First-principles data

According to DFT-LDA, Cd3Zn3S5Se (P3m1) has a hole mass (harmonic mean over directions) of 0.315 m_e. According to GGA-PBE, Cd3SeTe2 (I-4m2) (-3.6% uniaxial deformation along [100]) (remark: doubtful: the gap is so narrow that the bands may be inverted) has a hole mass (harmonic mean over directions) of 0.097 m_e. According to GGA-PBEsol, AlN (aluminum nitride) (P6_3/mmc) (-0.75% uniaxial deformation along [11-20]) has a hole mass (harmonic mean over directions) of 0.682 m_e, an energy relative to the unstrained cell of 0.853 meV/atom and a uniaxial stress, positive in tension of -4.218 GPa. At the GGA-PBEsol level, Ag2Al2SeS3 (C2) shows a hole mass (harmonic mean over directions) of 0.550 m_e. At the revPBE+D3(BJ) level, SrGa2As2 (P2_1/c) (-3% biaxial strain parallel to (001)) (remark: doubtful: the k-points may have missed a band edge, or a crossing of bands) shows a hole mass (harmonic mean over directions) of 0.734 m_e. At the GGA-PBE level, Ta2O5 (tantalum pentoxide) (Pmmn) (-2.25% biaxial strain parallel to (100)) shows a hole mass (harmonic mean over directions) of 2.101 m_e, an energy relative to the unstrained cell of 19.23 meV/atom and a mean in-plane stress, positive in tension of -10.36 GPa. At the BLYP level, TiSiO4 (titanium orthosilicate) (P-3m1) shows a hole mass (harmonic mean over directions) of 1.125 m_e. According to mBJ, thortveitite-type indium disilicate (+2% biaxial strain parallel to (001)) (remark: doubtful) has a hole mass (harmonic mean over directions) of 2.774 m_e. At the GGA-PBE level, montroydite (HgO) (Pnma) (+2.25% shear strain between [001] and [100]) shows a hole mass (harmonic mean over directions) of 1.299 m_e. According to PBEsol+D3(BJ), MgCdIn4Se8 (F-43m) has a hole mass (harmonic mean over directions) of 0.842 m_e. According to GGA-PBE, ordered ZnS0.5Se0.5 (P3m1) (ε_biax = -4.5% in the (0001) plane, all other strains zero) has a hole mass (harmonic mean over directions) of 0.333 m_e, an energy relative to the unstrained cell of 46.81 meV/atom and a mean in-plane stress, positive in tension of -8.149 GPa. According to PBE+D4, Mg3Zn5S7Se (P3m1) has a hole mass (harmonic mean over directions) of 0.447 m_e. According to GGA-PBE, a freestanding sheet of CdMnCl4 (uniaxial strain of -2% in the sheet plane, transverse to the shortest primitive vector) (remark: doubtful) has a hole mass (harmonic mean over directions) of 1.731 m_e. At the DFT-LDA level, BaTiO2S (Pm) (-0.8% uniaxial deformation along [010]) shows a hole mass (harmonic mean over directions) of 0.572 m_e, an energy relative to the unstrained cell of 0.297 meV/atom and a uniaxial stress, positive in tension of -0.689 GPa. According to GGA-PBEsol, ordered Mo0.5W0.5O3 (Amm2) (-0.8% biaxial strain parallel to (001)) (remark: doubtful) has a hole mass (harmonic mean over directions) of 1.534 m_e. According to GGA-PBEsol, TiSi3O8 (P-4m2) (remark: doubtful) has a hole mass (harmonic mean over directions) of 1.534 m_e. According to GGA-PBE, geikielite (magnesium titanate) (R-3) (-2% uniaxial deformation along [11-20]) (remark: doubtful) has a hole mass (harmonic mean over directions) of 1.820 m_e. According to GGA-PBEsol, YGaAl2N4 (P-42m) (+3.6% shear strain between [110] and [001]) has a hole mass (harmonic mean over directions) of 1.711 m_e, an energy relative to the unstrained cell of 3.736 meV/atom and a shear stress of 2.693 GPa. At the PBEsol+D3 level, Ca2ZnO2Cl2 (I4/mmm) (15 GPa) shows a hole mass (harmonic mean over directions) of 0.668 m_e. According to r2SCAN+rVV10, Hf3N4 (hafnium(IV) nitride) (I-43d) has a hole mass (harmonic mean over directions) of 1.263 m_e. At the GGA-PBE level, CuGaSSe (Cc) shows a hole mass (harmonic mean over directions) of 0.197 m_e. At the GGA-PBEsol level, ordered Sn0.125Ge0.125Si0.75 (Pm) (ε = +1.5% along [010], all other strain components zero) (remark: doubtful: the gap is so narrow that the bands may be inverted) shows a hole mass (harmonic mean over directions) of 0.162 m_e. At the DFT-LDA level, Pb2ZrTiO6 (PZT 50/50) (R3m) (ε_biax = +1.6% in the (0001) plane, all other strains zero) shows a hole mass (harmonic mean over directions) of 0.632 m_e, an energy relative to the unstrained cell of 7.631 meV/atom and a mean in-plane stress, positive in tension of 5.679 GPa. At the GFN1-xTB (tight binding) level, Ge3Si7 (Imm2) (+1.6% biaxial strain in the (001) plane, other dimensions held) (remark: doubtful: the gap is so narrow that the bands may be inverted) shows a hole mass (harmonic mean over directions) of 0.220 m_e.